Compound	Case	Theory	Energy of substitution [eV]
A15 Nb₃In	Ti_In, on 1 of 8 sublattice sites	PET-OMat-S (machine-learned potential)	-0.44